Computed values

Task: estimate the TASK result for a vacant Si site near the interface of SiO2 on 4H-SiC(1-100) (2.1 Å into the 4H-SiC from interface 2, at a site bonded to 4 C) (remark: one site in one model; a metastable level in HSE06; the defect moves or rebonds away from this site; includes a wider rearrangement of the stack; the same calculation in HSE06 missed its lab check).
Answer: 0/-1 trap level above the valence band edge of 4H-SiC 1.86 eV